We ran HSE06-D3(BJ)//r2SCAN+rVV10 on the reaction O-H* + SiH(NMe2)3 → O-Si(NMe2)3* + H2 (first ligand exchange) on OH-functionalized amorphous SiO2 (4.1 groups/nm²) (cell area 1.45 nm²) (remark: one patch of a glass that a learned potential made) and found that its calculated electronic gap of the thin slab model with its surface states prior to the reaction step is 7.32 eV, its pre-reaction HOMO level of the slab relative to E_vac is -9.09 eV, its vacuum-referenced LUMO level of the slab prior to the reaction is -1.78 eV, its calculated energy gap of the thin slab including surface states at the reaction's saddle point is 5.21 eV, its calculated electronic gap of the thin slab model with its surface states following the reaction and release of any volatile product is 4.80 eV and its slab HOMO energy vs. vacuum after reaction (any gas-phase product removed) is -5.96 eV.
We ran LAK ΔSCF on r2SCAN geometries on the nearest metal to an H on metal at an O vacancy holding one H (charge +1) in amorphous InGaZnO4 with a low mass density of 4.75 g cm⁻³ (remark: not checked against measurements; a learned potential made the glass; without the cell's charged background, about 0.2 eV higher per unit of positive charge; some sites include a lasting rearrangement of the glass) and found that its Ga 2p ⟨ΔE_b⟩ over 12 Ga sites (zero at the mean Ga binding energy of the film without defects) is 0.38 eV, its minimum Ga 2p core-level shift (CLS) across 12 Ga sites, referenced to the mean Ga binding energy in the defect-free film is -0.09 eV, its ΔBE(Ga 2p) relative to the Ga mean in the defect-free film (max of 12 Ga sites) is 0.94 eV, its In 3d ⟨ΔE_b⟩ over 7 In sites (zero at the mean In binding energy of the film without defects) is 0.25 eV, its minimum In 3d core-level shift (CLS) across 7 In sites, referenced to the mean In binding energy in the defect-free film is -0.07 eV and its ΔBE(In 3d) relative to the In mean in the defect-free film (max of 7 In sites) is 0.51 eV.
When α-MgPd3 [I4/mmm] (r2SCAN structure) is calculated with r2SCAN + Boltzmann transport with a constant mean free path (remark: not checked against measurements), the orbital magnetoresistance with the field perpendicular to the current (three-axis average, field × mean free path = 100 T nm) is 2.6 %, the orbital magnetoresistance with the field perpendicular to the current (three-axis average, field × mean free path = 1000 T nm) is 56 %, the three-axis-averaged longitudinal orbital magnetoresistance at Bλ = 100 T·nm is 1.1 % and the three-axis-averaged longitudinal orbital magnetoresistance at Bλ = 1000 T·nm is 18 %.
When randomly placed Al vacancies in Al8Mo3 [C2/m] (6.1 per 100 lattice sites, or 8% of the Al sites) is calculated with r2SCAN on PBEsol geometries, the estimated relative weight of Al states in the Fermi-level PDOS is 8 % and the estimated relative weight of Mo states in the Fermi-level PDOS is 92 %.
When the reaction Ru(CH3C(O)CHC(CH2)O)* → Ru* + CH3C(O)CHC(CH2)O* on Ru(10-15) is calculated with harmonic transition-state theory on RPBE//rev-vdW-DF2 (remark: no saddle, and the path may rise further), the 200 °C forward rate constant, log10(k/s⁻¹) is 3.5, the 300 °C forward rate constant, log10(k/s⁻¹) is 5.2, the 400 °C forward rate constant, log10(k/s⁻¹) is 6.4 and the base-10 logarithm of the per-site reverse rate constant in s⁻¹ at 300 °C and unit coverages is 8.4.
We ran detailed balance with unit sticking on optB88-vdW//rev-vdW-DF2 on BH2N(CH3)2 adsorbed on the Mo(111) surface (remark: the same calculation in rev-vdW-DF2 missed its lab check on binding energies) and found that its log10 of the desorption rate constant in s⁻¹ at 200 °C is -1.4, its log10 of the desorption rate constant in s⁻¹ at 300 °C is 1.9 and its log10 of the desorption rate constant in s⁻¹ at 400 °C is 4.2.
When the gas-phase dissociative electron attachment e⁻ + In(EtCp)Me2 → In(EtCp)Me⁻ (rearranged) + CH3 is calculated with B2GP-PLYP-D3(BJ)//ωB97X-D3(BJ) (remark: not checked against measurements), the thermodynamic threshold (T = 0 K) is 0.65 eV.
When an O atom (bonded to 2 Ga and 1 Zn; 3.12 Å from the defect) (the lower in shift of 2 such) at an O vacancy (charge +2; the missing O was bonded to 1 In and 2 Ga; nearest metals In at 2.2 Å, Ga at 3.0 Å, Ga at 3.0 Å, Zn at 3.1 Å and Ga at 3.4 Å) in amorphous In-Ga-Zn oxide (In:Ga:Zn = 1:1:2) is calculated with r²SCAN (remark: not checked against measurements; a learned potential made the glass; without the cell's charged background, about 0.2 eV higher per unit of positive charge; with the core hole its sign may differ), the O 1s binding energy shift without final-state effects, relative to the O average in the defect-free film is -0.37 eV and the O 1s binding energy shift in the initial-state approximation, relative to the same atom without the defect is 0.09 eV.